According to r²SCAN, monoclinic BaPt(SeO3)2 (C2/m) has a ΔEf of -1.35 eV atom⁻¹.
At the r²SCAN+rVV10 level, half-Heusler ZrPdBi shows a ΔEf of -0.48 eV atom⁻¹.
According to r²SCAN, tetragonal BaMg3SnBiF (P4/nmm) has a ΔEf of -1.31 eV atom⁻¹.
According to PBE, cubic V-Pt compound V7Pt (Pm-3) has a ΔEf of -0.24 eV atom⁻¹.